DFT results

## hexagonal La2Cu2SbP (P-6m2), lattice fixed to that of La2Pt2SbP
TM results
theoretical VBM–CBM gap: 0.00 eV

## orthorhombic Ca3Cd2 (Immm)
DFT-r2SCAN results
V/N: 31.6 Å³ per atom